Simulation summary

With harmonic transition-state theory on RPBE//rev-vdW-DF2, we obtain for the reaction CCCHCC* → CCHCC* + C* on Ru(10-11) a base-10 logarithm of the forward reaction rate constant in s⁻¹ at 200 °C of 3.4, a base-10 logarithm of the forward reaction rate constant in s⁻¹ at 300 °C of 5.1, a base-10 logarithm of the forward reaction rate constant in s⁻¹ at 400 °C of 6.3 and a log10 of the reverse rate constant in s⁻¹ at 300 °C, per site at unit coverages of -0.9.
With harmonic transition-state theory on RPBE//rev-vdW-DF2, we obtain for the reaction HBr* + O* → OH* + Br* on Mo(110) a base-10 logarithm of the per-site forward rate constant in s⁻¹ at 200 °C and unit coverages of 11.5, a base-10 logarithm of the per-site forward rate constant in s⁻¹ at 300 °C and unit coverages of 11.7, a base-10 logarithm of the per-site forward rate constant in s⁻¹ at 400 °C and unit coverages of 11.8 and a log10 of the reverse rate constant in s⁻¹ at 300 °C, per site at unit coverages of 1.3.
Calculations on the reaction Co(tmeda)* → Co* + tmeda* on Si-terminated CoSi2(111) (tmeda: tetramethylethylenediamine) with harmonic transition-state theory on RPBE//rev-vdW-DF2 yield a base-10 logarithm of the forward reaction rate constant in s⁻¹ at 200 °C of 7.7, a base-10 logarithm of the forward reaction rate constant in s⁻¹ at 300 °C of 8.6, a base-10 logarithm of the forward reaction rate constant in s⁻¹ at 400 °C of 9.3 and a log10 of the reverse rate constant in s⁻¹ at 300 °C, per site at unit coverages of 11.0.
With harmonic transition-state theory on rev-vdW-DF2, we obtain for the reaction NiCp(NO)* → Ni(Cp)* + NO* on Ni-terminated δ-Ni2Si(100) (axes b < a < c) (remark: this method missed its lab check on barriers) a base-10 logarithm of the forward reaction rate constant in s⁻¹ at 200 °C of 7.7, a base-10 logarithm of the forward reaction rate constant in s⁻¹ at 300 °C of 8.8, a base-10 logarithm of the forward reaction rate constant in s⁻¹ at 400 °C of 9.5, a log10 of the reverse rate constant in s⁻¹ at 300 °C, per site at unit coverages of 7.7 and a common logarithm of the reaction probability per molecule striking the surface from the gas at 300 °C of 0.0.
Calculations on the reaction Ru(CH3CH(CH2)CH3)Cl3* → Ru(CH3C(CH2)CH3)Cl3* + H* on Al-terminated RuAl(100) with harmonic transition-state theory on RPBE//rev-vdW-DF2 (remark: the barrier may be too low, as DFT didn't follow the whole path) yield a base-10 logarithm of the forward reaction rate constant in s⁻¹ at 200 °C of 8.1, a base-10 logarithm of the forward reaction rate constant in s⁻¹ at 300 °C of 8.9, a base-10 logarithm of the forward reaction rate constant in s⁻¹ at 400 °C of 9.5 and a log10 of the reverse rate constant in s⁻¹ at 300 °C, per site at unit coverages of 9.2.
With harmonic transition-state theory on r2SCAN+rVV10//rev-vdW-DF2, we obtain for the reaction chain-C6* → 2 CCC* on Si-terminated MnP-type RhSi(011) (axes b < a < c) (chain-C6: a chain of bare carbon atoms) (remark: the same calculation in rev-vdW-DF2 missed its lab check on barriers) a base-10 logarithm of the forward reaction rate constant in s⁻¹ at 200 °C of -2.7, a base-10 logarithm of the forward reaction rate constant in s⁻¹ at 300 °C of 0.0, a base-10 logarithm of the forward reaction rate constant in s⁻¹ at 400 °C of 1.9 and a log10 of the reverse rate constant in s⁻¹ at 300 °C, per site at unit coverages of 8.9.
With harmonic transition-state theory on RPBE//rev-vdW-DF2, we obtain for SiF₂N(CH₃)₂* → N(CH₃)₂* + SiF₂* on Si-terminated C54-TiSi₂(111) a base-10 logarithm of the forward reaction rate constant in s⁻¹ at 200 °C of 6.8, a base-10 logarithm of the forward reaction rate constant in s⁻¹ at 300 °C of 8.1, a base-10 logarithm of the forward reaction rate constant in s⁻¹ at 400 °C of 9.0 and a log10 of the reverse rate constant in s⁻¹ at 300 °C, per site at unit coverages of 12.7.
With harmonic transition-state theory on rev-vdW-DF2, we obtain for the surface reaction CH₂NH₂(a) → CH₂(a) + NH₂(a) over Al-terminated TiAl(110) (γ phase) (remark: this method missed its lab check on barriers) a base-10 logarithm of the forward reaction rate constant in s⁻¹ at 200 °C of 5.8, a base-10 logarithm of the forward reaction rate constant in s⁻¹ at 300 °C of 7.1, a base-10 logarithm of the forward reaction rate constant in s⁻¹ at 400 °C of 8.1 and a log10 of the reverse rate constant in s⁻¹ at 300 °C, per site at unit coverages of -3.8.